Computed values

Hf4CrN5 [I4/m] (-2% biaxial strain in the (001) plane) was studied in DFT-PBE, where its density of states within about 0.2 eV of the Fermi level equals 0.362 states/eV per atom, its spin polarisation near the Fermi level equals 17.01 % and its largest spin moment on one atom equals 2.736 μB.

Si5CGe4 [R3m] (+1% uniaxial strain along [0001]) was studied in DFT-PBEsol, where its density of states within about 0.2 eV of the Fermi level equals 0.102 states/eV per atom, its energy relative to the unstrained cell equals 1.133 meV/atom and its uniaxial stress, positive in tension equals 1.913 GPa.

ordered Ba0.5Ca0.5NbO3 [P4/mmm] (on the lattice of SrCaNb2O6) was studied in WC (remark: doubtful), where its density of states within about 0.2 eV of the Fermi level equals 0.238 states/eV per atom.

Within WC, ZrWN [P4/nmm] is found to have a density of states within about 0.2 eV of the Fermi level of 0.897 states/eV per atom.

NiAl3 [Imm2] (on the lattice of TiAl3) was studied in DFT-r2SCAN, where its density of states within about 0.2 eV of the Fermi level equals 0.510 states/eV per atom and its mean Fermi velocity equals 6.923 10⁵ m/s.

A sheet of Sn2HfTe4Se2 was studied in DFT-r2SCAN, where its density of states within about 0.2 eV of the Fermi level equals 0.256 states/eV per atom.

Within AM05, SrBiNO2 [I4/mcm] (at 5 GPa) (remark: doubtful) is found to have a density of states within about 0.2 eV of the Fermi level of 0.338 states/eV per atom.

Within DFT-PBEsol, WZrS3Se [P3m1] is found to have a density of states within about 0.2 eV of the Fermi level of 0.285 states/eV per atom.

Within revPBE, Ge3C [P-4m2] (remark: doubtful) is found to have a density of states within about 0.2 eV of the Fermi level of 0.101 states/eV per atom.

Within DFT-PBEsol, Ru2Rh [C2/c] is found to have a density of states within about 0.2 eV of the Fermi level of 0.872 states/eV per atom.

Within SCAN, LaYPt4Si4 [Cmmm] (+1% uniaxial strain along [100]) is found to have a density of states within about 0.2 eV of the Fermi level of 0.331 states/eV per atom.

Within PBEsol+SOC, ThSbSe [P4/nmm] (remark: doubtful) is found to have a density of states within about 0.2 eV of the Fermi level of 0.448 states/eV per atom.

Within rVV10, ordered ReS0.5Se1.5 [P3m1] is found to have a density of states within about 0.2 eV of the Fermi level of 0.719 states/eV per atom.

LaMnO3 [Pm-3m] (at 9 GPa) was studied in DFT (LDA), where its density of states within about 0.2 eV of the Fermi level equals 0.275 states/eV per atom, its spin polarisation near the Fermi level equals -24.82 % and its largest spin moment on one atom equals 2.858 μB. Experimentally, LaMnO3 (orthorhombic, Pnma) at ambient pressure has an ordered moment of 3.7 μB (for Mn, 4.2 K).

Be (beryllium) [P6_3/mmc] (-0.8% biaxial strain in the (0001) plane) was studied in DFT-PBE, where its density of states within about 0.2 eV of the Fermi level equals 0.066 states/eV per atom.

AlNbRu6 [P4/mmm] was studied in DFT-r2SCAN, where its density of states within about 0.2 eV of the Fermi level equals 1.240 states/eV per atom.

Cr2CN [P-6m2] was studied in DFT-PBEsol, where its density of states within about 0.2 eV of the Fermi level equals 0.458 states/eV per atom.

Within PBE+rVV10L, B2 NbRu [Pm-3m] is found to have a density of states within about 0.2 eV of the Fermi level of 1.513 states/eV per atom and a mean Fermi velocity of 3.237 10⁵ m/s.

Within PW91, NbRu2Al [Fm-3m] is found to have a density of states within about 0.2 eV of the Fermi level of 0.072 states/eV per atom.

Within GFN1-xTB (tight binding), NbMoSSe3 [P3m1] (+2% uniaxial strain along [1-100], other dimensions held) is found to have a density of states within about 0.2 eV of the Fermi level of 0.795 states/eV per atom, an energy relative to the unstrained cell of 2.555 meV/atom and a uniaxial stress, positive in tension of 2.067 GPa.

Within DFT-r2SCAN, Mg6LuSc [P-6m2] (+1.8% shear strain between [11-20] and [0001]) is found to have a density of states within about 0.2 eV of the Fermi level of 0.802 states/eV per atom.

Cu3In [P-3m1] was studied in WC (remark: doubtful), where its density of states within about 0.2 eV of the Fermi level equals 0.302 states/eV per atom.

Within PW91, Zr2CN [C2/m] (+2.4% biaxial strain in the (001) plane) is found to have a density of states within about 0.2 eV of the Fermi level of 0.275 states/eV per atom.

CrTaTe4 [P2/m] (+2% uniaxial strain along [010]) was studied in DFT-r2SCAN, where its density of states within about 0.2 eV of the Fermi level equals 0.285 states/eV per atom, its spin polarisation near the Fermi level equals -2.99 % and its largest spin moment on one atom equals 3.108 μB.

Within rVV10, TlFeO3 [R-3c] (no spin) is found to have a density of states within about 0.2 eV of the Fermi level of 1.207 states/eV per atom.

B1 zirconium monocarbide was studied in DFT-PBEsol, where its density of states within about 0.2 eV of the Fermi level equals 0.152 states/eV per atom and its mean Fermi velocity equals 5.602 10⁵ m/s.

Within DFT-r2SCAN, TaGeSi [Fdd2] (+1% uniaxial strain along [100]) is found to have a density of states within about 0.2 eV of the Fermi level of 0.260 states/eV per atom, an energy relative to the unstrained cell of 1.558 meV/atom and a uniaxial stress, positive in tension of 3.306 GPa.

Within DFT-PBEsol, ZrCo3B2 [P6/mmm] (on the lattice of GdCo3B2) is found to have a density of states within about 0.2 eV of the Fermi level of 0.562 states/eV per atom and a largest spin moment on one atom of 0.000 μB.

Within DFT-PBEsol, LaNiGa2 [Cmmm] is found to have a density of states within about 0.2 eV of the Fermi level of 0.724 states/eV per atom.

Within DFT-PBEsol, AuIn2 [R3m] is found to have a density of states within about 0.2 eV of the Fermi level of 0.436 states/eV per atom and a mean Fermi velocity of 10.76 10⁵ m/s.

HfPdSe4 [P2/m] (-1.5% biaxial strain in the (100) plane) was studied in rev-vdW-DF2, where its density of states within about 0.2 eV of the Fermi level equals 0.301 states/eV per atom, its energy relative to the unstrained cell equals 3.164 meV/atom and its mean in-plane stress, positive in tension equals -1.333 GPa.

SnWS2Se2 [P2/m] (at 1 GPa) was studied in DFT (LDA), where its density of states within about 0.2 eV of the Fermi level equals 0.418 states/eV per atom.